{"compound": "Hf2TiZn3", "space_group": "P4/mmm", "method": "DFT (r2SCAN)", "mean Bader effective charge QB of Hf [e]": 1.06, "mean Bader effective charge QB of Ti [e]": 1.08, "mean Bader effective charge QB of Zn [e]": -1.06}
{"compound": "Hf4GeAs", "space_group": "P4/mcc", "method": "DFT (r2SCAN)", "mean Bader effective charge QB of Hf [e]": 0.79, "mean Bader effective charge QB of Ge [e]": -1.62, "mean Bader effective charge QB of As [e]": -1.54}
{"compound": "RuZn15", "space_group": "P-6m2, no. 187", "method": "DFT (r2SCAN)", "mean Bader effective charge QB of Ru [e]": -0.63, "mean Bader effective charge QB of Zn [e]": 0.04}
{"compound": "LaRhPd2Al4", "space_group": "R-3m, no. 166", "method": "DFT (r2SCAN)", "mean Bader effective charge QB of La [e]": 1.36, "mean Bader effective charge QB of Rh [e]": -2.35, "mean Bader effective charge QB of Pd [e]": -2.21, "mean Bader effective charge QB of Al [e]": 1.35}
{"compound": "YZrS", "space_group": "P4/nmm, no. 129", "method": "DFT (r2SCAN)", "mean Bader effective charge QB of Y [e]": 1.70, "mean Bader effective charge QB of Zr [e]": -0.13, "mean Bader effective charge QB of S [e]": -1.56}
{"compound": "LuNiAl4", "space_group": "Cmcm, no. 63", "method": "DFT (r2SCAN)", "mean Bader effective charge QB of Lu [e]": 1.47, "mean Bader effective charge QB of Ni [e]": -3.79, "mean Bader effective charge QB of Al [e]": 0.58}
{"compound": "YNiPuO6", "space_group": "P-31c, no. 163", "method": "r2SCAN+U", "mean Bader effective charge QB of Y [e]": 2.33, "mean Bader effective charge QB of Ni [e]": 1.35, "mean Bader effective charge QB of Pu [e]": 2.76, "mean Bader effective charge QB of O [e]": -1.07}
{"compound": "Pd2Pt9Au", "space_group": "P4/mmm, no. 123", "method": "DFT (r2SCAN)", "mean Bader effective charge QB of Pd [e]": 0.19, "mean Bader effective charge QB of Pt [e]": -0.05, "mean Bader effective charge QB of Au [e]": 0.06}
{"compound": "Ni3TiSn2(PO4)6", "space_group": "R3, no. 146", "method": "r2SCAN+U", "mean Bader effective charge QB of Ni [e]": 1.45, "mean Bader effective charge QB of Ti [e]": 2.45, "mean Bader effective charge QB of Sn [e]": 2.68, "mean Bader effective charge QB of P [e]": 3.89, "mean Bader effective charge QB of O [e]": -1.48}
{"compound": "Sr2HgSb2", "space_group": "Cmc2_1, no. 36", "method": "r2SCAN+rVV10", "mean Bader effective charge QB of Sr [e]": 1.41, "mean Bader effective charge QB of Hg [e]": -0.38, "mean Bader effective charge QB of Sb [e]": -1.22}
{"compound": "CaRh6In5", "space_group": "Cmmm", "method": "DFT (r2SCAN)", "mean Bader effective charge QB of Ca [e]": 1.28, "mean Bader effective charge QB of Rh [e]": -0.73, "mean Bader effective charge QB of In [e]": 0.62}
{"compound": "Rb2Zn2SnTe4", "space_group": "C2/m, no. 12", "method": "r2SCAN+rVV10", "mean Bader effective charge QB of Rb [e]": 0.79, "mean Bader effective charge QB of Zn [e]": 0.58, "mean Bader effective charge QB of Sn [e]": 0.77, "mean Bader effective charge QB of Te [e]": -0.87}
{"compound": "RbPtNpS3", "space_group": "Cmcm, no. 63", "method": "r2SCAN+rVV10", "mean Bader effective charge QB of Rb [e]": 0.82, "mean Bader effective charge QB of Pt [e]": -0.12, "mean Bader effective charge QB of Np [e]": 1.92, "mean Bader effective charge QB of S [e]": -0.88}
{"compound": "Y2Mn3FeGe4", "space_group": "P-4m2", "method": "DFT (r2SCAN)", "mean Bader effective charge QB of Y [e]": 1.69, "mean Bader effective charge QB of Mn [e]": 0.40, "mean Bader effective charge QB of Fe [e]": 0.08, "mean Bader effective charge QB of Ge [e]": -1.17}
{"compound": "rock-salt ErS", "method": "DFT (r2SCAN)", "mean Bader effective charge QB of Er [e]": 1.67, "mean Bader effective charge QB of S [e]": -1.67}
{"compound": "Co5Ni6Rh", "space_group": "Cmmm, no. 65", "method": "DFT (r2SCAN)", "mean Bader effective charge QB of Co [e]": 0.18, "mean Bader effective charge QB of Ni [e]": -0.09, "mean Bader effective charge QB of Rh [e]": -0.40}